[r2SCAN+U] Mn4Ta2O9 (P-3c1): rms displacement along one axis at 0 K (Mn) = 0.044 Å, rms displacement along one axis at 0 K (Ta) = 0.028 Å, rms displacement along one axis at 0 K (O) = 0.056 Å
[HSE06 + SOC] As4 Cd2 Ge1 Si1 (I-4, tetragonal), free holes: Seebeck coefficient at 600 K (doping 1e+18 per cm³) = 519 μV/K, Seebeck coefficient at 600 K (doping 1e+19 per cm³) = 330 μV/K, Seebeck coefficient at 600 K (doping 1e+20 per cm³) = 180 μV/K, Seebeck coefficient at 600 K (doping 1e+21 per cm³) = 79 μV/K
[r2SCAN + SOC] O20 Sn7 Ti3 (Cmmm, orthorhombic), free holes: Seebeck coefficient at 300 K (doping 1e+18 per cm³) = 547 μV/K, Seebeck coefficient at 300 K (doping 1e+19 per cm³) = 350 μV/K, Seebeck coefficient at 300 K (doping 1e+20 per cm³) = 165 μV/K, Seebeck coefficient at 300 K (doping 1e+21 per cm³) = 53 μV/K
[DFT (r2SCAN)] Bi1 O4 Te1 (C2, monoclinic) (remark: signs depend on the cell's orientation): piezoelectric stress coefficient (e34) = 0.49 C/m², piezoelectric stress coefficient (e36) = -0.53 C/m²
[r2SCAN+rVV10] Bi1 Cs1 Rb2 (Fm-3m, cubic): vibrational free energy (50 K) = 6 meV/atom, vibrational free energy (100 K) = -8 meV/atom, vibrational free energy (200 K) = -54 meV/atom, vibrational free energy (298 K) = -111 meV/atom, vibrational free energy (600 K) = -332 meV/atom, vibrational free energy (1000 K) = -686 meV/atom
[DFT (r2SCAN)] Fe1 Li3 N2 (Ibam, orthorhombic): rms displacement along one axis at 0 K (Li) = 0.081 Å, rms displacement along one axis at 0 K (Fe) = 0.038 Å, rms displacement along one axis at 0 K (N) = 0.055 Å
[DFT (r2SCAN)] B3 In1 O9 Sr3 (R-3, rhombohedral), at T = 300 K: lattice thermal conductivity (a) = 1.7 W/(m K), lattice thermal conductivity (b) = 1.7 W/(m K), lattice thermal conductivity (c) = 2.1 W/(m K)
[DFT (r2SCAN)] Ge1 O16 Si7 (P3_121, trigonal): specific heat at 300 K = 0.691 J/(g K)
[r2SCAN+rVV10] Bi1 In3 S6 (P2_1/m, monoclinic): highest phonon frequency = 353 cm-1, highest longitudinal phonon frequency at gamma = 353 cm-1, mean phonon frequency = 180 cm-1, Debye temperature of the mean phonon frequency = 345 K, widest phonon gap = 24 cm-1, zero point energy = 33.4 meV/atom
[DFT (r2SCAN)] B2 Ga2 O7 Sr1 (Cmcm, orthorhombic): strongest Raman line = 466 cm-1, strongest Raman line percent of area = 44, strongest Raman line efficiency = 76 ×10⁻⁹ per cm per sr, total Raman efficiency = 170 ×10⁻⁹ per cm per sr, mean electronic permittivity = 3.00
[DFT (r2SCAN)] Ag2 Ca1 O12 P4 (P4/nbm, tetragonal), at T = 600 K: cubic forces at classical thermal displacements percent of harmonic = 19, four phonon percent of heat carrying phonons scattering = 22, tunnelling percent of conductivity = 45
[r2SCAN and r2SCAN+rVV10] Ba2 Ca1 Sr3 Te6 (C2/m, monoclinic): highest polar longitudinal frequency = 175 cm-1
[hybrid DFT (HSE06)] Mn2 O8 Ti3 (C2/m, monoclinic): electronic permittivity = 4.71, refractive index = 2.17, birefringence = 0.230, reflectance below the gap = 0.136, electronic polarisability = 19.5 Å³ per formula unit
[DFT (r2SCAN)] AgCuS (Cmcm): powder d = 0.00 pm/V, largest d with pump and harmonic polarised alike = 0.00 pm/V
[r2SCAN+U] Ni2 O14 P4 Si1 (C2/c, monoclinic), at T = 300 K: frequency below which heat is carried (50%) = 65 cm-1, frequency below which heat is carried (90%) = 245 cm-1
[HSE06 + SOC] Ca1 Cu1 Te3 Y1 (P2_1/m, monoclinic): undoped Seebeck coefficient (best conducting, 600 K) = -88 μV/K, undoped Seebeck coefficient (best conducting, 900 K) = -84 μV/K, undoped Seebeck coefficient (second, 600 K) = -559 μV/K, undoped Seebeck coefficient (second, 900 K) = -414 μV/K, undoped Seebeck coefficient (third, 600 K) = 796 μV/K, undoped Seebeck coefficient (third, 900 K) = 633 μV/K
[DFT (r2SCAN)] ZnGeAsP (Cc), at 300 K: frequency below which heat is carried (50%) = 51 cm-1, frequency below which heat is carried (90%) = 106 cm-1
[HSE06 + SOC] Cd2ZnTe3 (Cc): undoped Seebeck coefficient (best conducting, 900 K) = -522 μV/K, undoped Seebeck coefficient (second, 900 K) = -520 μV/K, undoped Seebeck coefficient (third, 900 K) = -518 μV/K
[DFT (r2SCAN)] Hf3 O8 Sn1 (P2, monoclinic) (remark: signs depend on the cell's orientation): Pockels coefficient (r41) = -0.20 pm/V, Pockels coefficient (r52) = -0.12 pm/V
[r2SCAN+rVV10] Hf2 S6 Ti1 (C2/m, monoclinic): rms displacement along one axis at 0 K (Hf) = 0.035 Å, rms displacement along one axis at 0 K (Ti) = 0.055 Å, rms displacement along one axis at 0 K (S) = 0.049 Å
[r2SCAN and HSE06] AgTiMoO6 (P1) (remark: signs depend on the cell's orientation): piezoelectric strain coefficient (d11) = 0.4 pC/N, piezoelectric strain coefficient (d12) = -1.1 pC/N, piezoelectric strain coefficient (d13) = -0.3 pC/N, piezoelectric strain coefficient (d14) = 0.1 pC/N, piezoelectric strain coefficient (d15) = -4.7 pC/N, piezoelectric strain coefficient (d16) = -3.0 pC/N
[HSE06 + SOC] PbFCl-type BaHCl, n-type conduction: Seebeck coefficient at 900 K (doping 1e+18 per cm³) = -561 μV/K, Seebeck coefficient at 900 K (doping 1e+19 per cm³) = -364 μV/K, Seebeck coefficient at 900 K (doping 1e+20 per cm³) = -178 μV/K
[DFT (r2SCAN)] Li5 O6 Re1 (C2/m, monoclinic): highest phonon frequency = 830 cm-1, mean phonon frequency = 396 cm-1, Debye temperature of the mean phonon frequency = 760 K, widest phonon gap = 8 cm-1, zero point energy = 73.7 meV/atom, isochoric specific heat at 298 K = 0.693 J/(g K)
[DFT (r2SCAN)] HoB2 (P6/mmm): plasma energy = 5.4 eV, root mean square Fermi speed = 0.69 ×10⁶ m/s, coupling weighted logarithmic mean phonon energy = 34 meV, coupling weighted root mean square phonon energy = 49 meV, lambda times mean square phonon energy = 1000 meV², phonon energy below which half of lambda lies = 52 meV